DFT results

When CrTeBr in C2/m is calculated with HSE06, the magnetic moment is 1.00 μB/atom.